{"compound": "4H-SiC", "space_group": "P63mc", "system": "interstitial Ni, net spin 1 μB at charge +1 and 0 μB at charge 0", "method": "HSE06", "remark": "such values missed their lab check", "emission linewidth at 0 K for electron capture by the +1 charge state [eV]": 0.38}